beta-Si3N4 (0001) surface, 6.0 NH2/nm² + 6.0 NH/nm², reaction N-H* + N-SiCl3* → (N)2SiCl2* + HCl (later ligand exchange; following N-H* + SiCl4 → N-SiCl3* + HCl; the grafted Si is bonded to one NH of the surface), 1.50 nm² surface cell by transition-state theory on HSE06-D3(BJ)//r2SCAN+rVV10 (remark: r2SCAN+rVV10 missed its lab check on barriers) → log k (base 10, s⁻¹), 100 °C -12.8, log k (base 10, s⁻¹), 200 °C -7.6, log k (base 10, s⁻¹), 300 °C -4.2, log k (base 10, s⁻¹), 400 °C -1.8
α-cristobalite SiO2(101) surface with a single-silanol density of 4.9 nm⁻², reaction O-TaCl4* + GeH4 → O-TaHCl3* + GeH3Cl (ligand swap with a co-reactant; following O-H* + TaCl5 → O-TaCl4* + HCl; the grafted Ta is bonded to one O and one OH of the surface), 1.63 nm² surface cell by transition-state theory on ωB97M-V//r2SCAN+rVV10 (remark: not checked against measurements; the products lie above the transition state) → log10 of the rate constant in s⁻¹ from the adsorbed state at 300 °C 2.2, log10 of the rate constant in s⁻¹ from the adsorbed state at 400 °C 3.6
Cl-terminated Si0.5Ge0.5(100)-(2×1) surface with one Cl per dimer atom, etch step (*Si)GeCl3 → *SiCl + GeCl2(g) (GeCl2 leaving; once the site has reacted with 2 Cl2), Ge site with initial d(Ge–Cl) = 2.17, 2.17, 2.17 Å and d(Ge–Si) = 2.52 Å, 1.22 nm² supercell by transition-state theory on r2SCAN+rVV10 (remark: this method missed its lab check on barriers; includes the strain of a crowded layer; one random arrangement of the alloy) → log10 of the kinetic constant in s⁻¹ for going from an intermediate over the transition state at 25 °C 8.8, log10 of the kinetic constant in s⁻¹ for going from an intermediate over the transition state at 250 °C 10.6, log10 of the kinetic constant in s⁻¹ for going from an intermediate over the transition state at 600 °C 11.5
silicon (100)-(2×1) with a single hydrogen on each dimer atom, etch step (*Si)SiF3 + HF(g) + HF(g) → *SiH + HF(g) + SiF4(g) (HF breaking the last Si-Si back bond, with a second HF as the proton's relay; once the site has reacted with 2 HF), 1.18 nm² surface cell by transition-state theory on ωB97M-V//r2SCAN+rVV10 (remark: r2SCAN+rVV10 missed its lab check on barriers) → log10 of the rate constant (s⁻¹) from the adsorbed state at 25 °C -15.9, log10 of the rate constant (s⁻¹) from the adsorbed state at 250 °C -4.0, log10 of the rate constant (s⁻¹) from the adsorbed state at 600 °C 2.4
clean AlN(0001)-2×2 with Al adatoms, reaction NH3(g) → NH2* + H* (dissociative adsorption; NH2 goes to the Al rest atom and H to the Al adatom) at an adatom and the nearest rest atom (bare Al and bare Al), 1.00 nm² cell by transition-state theory on r2SCAN+rVV10 (remark: this method missed its lab check on barriers) → log10 of the rate constant (s⁻¹) for reaction from the adsorbed state at 1100 °C 10.0, log10 of the rate constant (s⁻¹) for reaction from the adsorbed state at 1350 °C 10.5, log10 of the rate constant (s⁻¹) for reaction from the adsorbed state at 1600 °C 10.9
clean Si(001)-2×1 with one C atom just underneath the site, reaction PH3(g) → PH2* + H* (dissociative adsorption) at the two atoms of one dimer (bare Si and bare Si), 2.36 nm² surface cell by transition-state theory on HSE06-D3(BJ)//r2SCAN+rVV10 (remark: r2SCAN+rVV10 missed its lab check on barriers; the adsorbed state is at another site) → log10 of the rate constant in s⁻¹ from the adsorbed state at 400 °C 7.1, log10 of the rate constant in s⁻¹ from the adsorbed state at 600 °C 8.3, log10 of the rate constant in s⁻¹ from the adsorbed state at 800 °C 9.0, log10 of the rate constant in s⁻¹ from the adsorbed state at 1000 °C 9.5
hydroxylated α-Al2O3(0001), with 5.1 terminal OH and 5.1 bridging OH per nm², reaction O-H* + HfCl4 → O-HfCl3* + HCl (first ligand exchange), 1.37 nm² supercell by transition-state theory on rev-vdW-DF2//r2SCAN+rVV10 (remark: r2SCAN+rVV10 missed its lab check on barriers; a higher saddle may lie on the way; other bonds change too) → log10 of the rate constant (s⁻¹) for reaction from the adsorbed state at 100 °C -5.5, log10 of the rate constant (s⁻¹) for reaction from the adsorbed state at 200 °C -1.8, log10 of the rate constant (s⁻¹) for reaction from the adsorbed state at 300 °C 0.6, log10 of the rate constant (s⁻¹) for reaction from the adsorbed state at 400 °C 2.3
clean Si(001)-2×1, with its top layer of Sb, reaction N (adatom) + Sb (top layer) → N (top layer) + Sb (adatom) (an adatom's exchange into the top layer), 2.36 nm² cell by transition-state theory on RPBE//r2SCAN+rVV10 (remark: not checked against measurements) → decadic logarithm of the kinetic constant in 1/s for an intermediate crossing the barrier at 400 °C 9.4, decadic logarithm of the kinetic constant in 1/s for an intermediate crossing the barrier at 600 °C 10.1, decadic logarithm of the kinetic constant in 1/s for an intermediate crossing the barrier at 800 °C 10.6, decadic logarithm of the kinetic constant in 1/s for an intermediate crossing the barrier at 1000 °C 10.9
Cu(111) + 4.6 F nm⁻² (terrace), etch step *CuF + *F → CuF2(g) (the Cu is an adatom, and takes F from the terrace), 0.88 nm² surface cell by transition-state theory on r2SCAN+rVV10 (remark: not checked against measurements; the products lie above the transition state) → log10 of the rate constant of crossing the barrier in s⁻¹ from the start of the path, 25 °C 9.0, log10 of the rate constant of crossing the barrier in s⁻¹ from the start of the path, 250 °C 10.8, log10 of the rate constant of crossing the barrier in s⁻¹ from the start of the path, 600 °C 11.7
biaxially strained (+3.0%) clean Si(001)-(2×1), reaction Al (second layer) + Si (top layer) → Al (top layer) + Si (second layer) (direct exchange between the top two layers; the two bonded atoms swap places directly, with no adatom or vacancy to help), 2.51 nm² surface cell by transition-state theory on r2SCAN+rVV10 (remark: not checked against measurements; a bare dimer is flat rather than buckled in some state; its electronic state is in doubt; on this stretched face a flat dimer may be lower) → decadic logarithm of the kinetic constant in 1/s for an intermediate crossing the barrier at 400 °C -0.2, decadic logarithm of the kinetic constant in 1/s for an intermediate crossing the barrier at 600 °C 2.9, decadic logarithm of the kinetic constant in 1/s for an intermediate crossing the barrier at 800 °C 4.9, decadic logarithm of the kinetic constant in 1/s for an intermediate crossing the barrier at 1000 °C 6.3
clean GaN(10-10) under −3.0% biaxial strain, reaction NH3(g) → NH2* + H* (dissociative adsorption; NH2 goes to the Ga atom and H to the N atom) at two bonded surface atoms (bare Ga and bare N), 1.24 nm² surface cell by transition-state theory on rev-vdW-DF2//r2SCAN+rVV10 (remark: r2SCAN+rVV10 missed its lab check on barriers) → log10 of the rate constant in s⁻¹ from the adsorbed state at 700 °C 9.1, log10 of the rate constant in s⁻¹ from the adsorbed state at 900 °C 9.9, log10 of the rate constant in s⁻¹ from the adsorbed state at 1100 °C 10.4
amorphous HfO2 with 6.7 OH per nm², reaction O-H* + AlMe2(OiPr) → O-AlMe(OiPr)* + CH4 (first ligand exchange), 1.19 nm² cell by transition-state theory on rev-vdW-DF2//r2SCAN+rVV10 (remark: r2SCAN+rVV10 missed its lab check on barriers; one patch of a glass that a learned potential made) → log10 of the rate constant in s⁻¹ from the adsorbed state at 100 °C 2.8, log10 of the rate constant in s⁻¹ from the adsorbed state at 200 °C 4.7, log10 of the rate constant in s⁻¹ from the adsorbed state at 300 °C 5.9, log10 of the rate constant in s⁻¹ from the adsorbed state at 400 °C 6.8
Nb(110) with 7.3 F per nm² on its terrace, etch step *NbOF2 + *F → NbOF3(g) (the Nb is an adatom, and takes F from the terrace), 1.23 nm² cell by transition-state theory on r2SCAN+rVV10 (remark: not checked against measurements; a higher saddle may lie on the way; the products lie above the transition state) → base-10 logarithm of the rate constant over the barrier, in s⁻¹, at 25 °C 8.6, base-10 logarithm of the rate constant over the barrier, in s⁻¹, at 250 °C 10.2, base-10 logarithm of the rate constant over the barrier, in s⁻¹, at 600 °C 11.1
W(110) + 5.3 Cl nm⁻² (terrace), etch step *WOCl3 + *Cl → WOCl4(g) (the W is an adatom, and takes Cl from the terrace), 1.13 nm² surface cell by transition-state theory on r2SCAN+rVV10 (remark: not checked against measurements; the products lie above the transition state) → base-10 logarithm of the rate constant over the barrier, in s⁻¹, at 25 °C -0.3, base-10 logarithm of the rate constant over the barrier, in s⁻¹, at 250 °C 5.3, base-10 logarithm of the rate constant over the barrier, in s⁻¹, at 600 °C 8.2
clean GaP(110) surface, reaction Zn (adatom) + Ga (top layer) → Zn (top layer) + Ga (adatom) (an adatom's exchange into the top layer), 1.25 nm² surface cell by transition-state theory on RPBE//r2SCAN+rVV10 (remark: not checked against measurements) → log k (base 10, s⁻¹), 400 °C 3.2, log k (base 10, s⁻¹), 550 °C 4.9, log k (base 10, s⁻¹), 700 °C 6.2
otherwise clean Ge(001)-2×1, with one C atom as the first atom's partner in its dimer, reaction H* + H* → H2(g) (recombinative desorption) at neighbouring atoms of two dimers in one row (Ge-H and Ge-H), 2.56 nm² cell by transition-state theory on r2SCAN+rVV10 (remark: this method missed its lab check on barriers; a spin crossing wasn't calculated) → log k (base 10, s⁻¹), 300 °C -0.2, log k (base 10, s⁻¹), 400 °C 1.8, log k (base 10, s⁻¹), 500 °C 3.3
otherwise hydrogen-terminated Ge(001) 2x1 surface, reaction GeH3* + H* → GeH2* + H2(g) (elimination from an adsorbed fragment; the group's H leaves with the other site's H) at the two atoms of one dimer (Ge-GeH3 and Ge-H), 2.56 nm² surface cell by transition-state theory on RPBE//r2SCAN+rVV10 (remark: not checked against measurements; a lower path may exist; may be too high, as the path was followed without spin) → log k (base 10, s⁻¹), 300 °C -0.9, log k (base 10, s⁻¹), 400 °C 1.4, log k (base 10, s⁻¹), 500 °C 3.1
a-InGaZnO4 with 6.9 OH/nm², reaction O-H* + MoO2Cl2 → O-MoO2Cl* + HCl (first ligand exchange), 1.16 nm² surface cell by transition-state theory on r2SCAN+rVV10 (remark: this method missed its lab check on barriers; one patch of a glass that a learned potential made; the products lie above the transition state) → log10 of the rate constant in s⁻¹ from the adsorbed state at 100 °C 4.5, log10 of the rate constant in s⁻¹ from the adsorbed state at 200 °C 6.2, log10 of the rate constant in s⁻¹ from the adsorbed state at 300 °C 7.4, log10 of the rate constant in s⁻¹ from the adsorbed state at 400 °C 8.2
Al(111) + 0.9 I nm⁻² (terrace), etch step *AlI2 + *I → AlI3(g) (the Al is an adatom, and takes I from the terrace), 1.10 nm² surface cell by transition-state theory on r2SCAN+rVV10 (remark: not checked against measurements; a higher saddle may lie on the way; the products lie above the transition state) → base-10 logarithm of the rate constant over the barrier, in s⁻¹, at 25 °C 11.7, base-10 logarithm of the rate constant over the barrier, in s⁻¹, at 250 °C 11.9, base-10 logarithm of the rate constant over the barrier, in s⁻¹, at 600 °C 12.1
otherwise H-covered Si0.75Ge0.25(001)-2×1, strained to the lattice of Si (−1.0%), reaction Ge2H6(g) → GeH3* + GeH3* (dissociative adsorption; GeH3 goes to the Ge atom and GeH3 to the Si atom) at the two atoms of one dimer (bare Si and bare Ge), 2.36 nm² cell by transition-state theory on HSE06-D3(BJ)//r2SCAN+rVV10 (remark: r2SCAN+rVV10 missed its lab check on barriers; one random arrangement of the alloy) → log10 of the rate constant in s⁻¹ from the adsorbed state at 800 °C 8.8, log10 of the rate constant in s⁻¹ from the adsorbed state at 1000 °C 9.4
bare bixbyite In2O3(111), ligand transfer O* + BF3 → O-BF2* + F*, which hands F to a top In atom (originally bonded to 5 O), 1.78 nm² cell by transition-state theory on r2SCAN+rVV10 (remark: not checked against measurements; the ligand ends on another atom) → log10 of the rate constant (s⁻¹) from the adsorbed state at 150 °C 7.6, log10 of the rate constant (s⁻¹) from the adsorbed state at 250 °C 8.8, log10 of the rate constant (s⁻¹) from the adsorbed state at 350 °C 9.6
otherwise adsorbate-free In0.5Ga0.5P(110) surface, reaction CH3* + H* → CH4(g) (recombinative desorption) at two bonded surface atoms (Ga-CH3 and P-H), 1.36 nm² surface cell by transition-state theory on HSE06-D3(BJ)//r2SCAN+rVV10 (remark: r2SCAN+rVV10 missed its lab check on barriers; a higher saddle may lie on the way; one random arrangement of the alloy) → log k (base 10, s⁻¹), 400 °C -0.1, log k (base 10, s⁻¹), 550 °C 2.3, log k (base 10, s⁻¹), 700 °C 4.0
Ru(0001) + 4.0 F nm⁻² (terrace), etch step *RuF + *F → RuF2(g) (the Ru is an adatom, and takes F from the terrace), 1.01 nm² surface cell by transition-state theory on RPBE//r2SCAN+rVV10 (remark: not checked against measurements; the products lie above the transition state) → base-10 logarithm of the rate constant over the barrier, in s⁻¹, at 25 °C 3.4, base-10 logarithm of the rate constant over the barrier, in s⁻¹, at 250 °C 7.3, base-10 logarithm of the rate constant over the barrier, in s⁻¹, at 600 °C 9.4
hydroxylated wurtzite ZnO(0001), with 5.6 bridging OH per nm², reaction O-H* + InEt3 → O-InEt2* + C2H6 (first ligand exchange), 1.08 nm² cell by transition-state theory on ωB97M-V//r2SCAN+rVV10 (remark: r2SCAN+rVV10 missed its lab check on barriers; the polar slab has an unscreened field) → decadic logarithm of the kinetic constant in 1/s for an intermediate crossing the barrier at 100 °C 1.6, decadic logarithm of the kinetic constant in 1/s for an intermediate crossing the barrier at 200 °C 3.9, decadic logarithm of the kinetic constant in 1/s for an intermediate crossing the barrier at 300 °C 5.4, decadic logarithm of the kinetic constant in 1/s for an intermediate crossing the barrier at 400 °C 6.4
ScF3(100) at its fivefold site, ligand transfer F* + Hacac → acac* + HF, which hands acac to a top Sc atom (originally bonded to 5 F), 1.62 nm² cell by transition-state theory on r2SCAN+rVV10 (remark: this method missed its lab check on barriers; a higher saddle may lie on the way; a lower path may exist; the products lie above the transition state) → log10 of the rate constant (s⁻¹) from the adsorbed state at 150 °C 2.3, log10 of the rate constant (s⁻¹) from the adsorbed state at 250 °C 4.2, log10 of the rate constant (s⁻¹) from the adsorbed state at 350 °C 5.4
H-terminated GaN(0001) apart from the reaction site, reaction NH2* + H* → NH3(g) (recombinative desorption) at two neighbouring top atoms (B-NH2 and Ga-H), H on 3 of every 4 surface atoms, 1.05 nm² slab cell by transition-state theory on HSE06-D3(BJ)//r2SCAN+rVV10 (remark: r2SCAN+rVV10 missed its lab check on barriers; the products lie above the transition state; the reference surface relaxed to a lower form) → log k (base 10, s⁻¹), 700 °C 5.3, log k (base 10, s⁻¹), 900 °C 6.6, log k (base 10, s⁻¹), 1100 °C 7.5
H-covered Si(001)-2×1, strained by −3.0% in its plane, reaction Sn (second layer) + Si (top layer) → Sn (top layer) + Si (second layer) (direct exchange between the top two layers; the two bonded atoms swap places directly, with no adatom or vacancy to help), 2.22 nm² cell by transition-state theory on rev-vdW-DF2//r2SCAN+rVV10 (remark: not checked against measurements) → log k (base 10, s⁻¹), 400 °C -1.6, log k (base 10, s⁻¹), 600 °C 1.9, log k (base 10, s⁻¹), 800 °C 4.2, log k (base 10, s⁻¹), 1000 °C 5.7